First-principles data

Within PBEsol ΔSCF on r²SCAN+rVV10 geometries, a Zn atom (in C2H5Zn; bonded to C, and to 3 Si and 2 Co of the surface) of reacted ZnEt2 (split into C2H5Zn (on Co and Si) and C2H5 (on Si)) on CoSi2(111) (bare, Si-Co-Si termination) (surface coverage 0.91 nm⁻²) (remark: not checked against measurements; other products may be lower) is found to have a core-level Zn 2p3/2 binding-energy shift (relative to Zn bonded to 2 C in gaseous ZnEt2, after adding the adsorbate-free surface's work function) of -2.25 eV.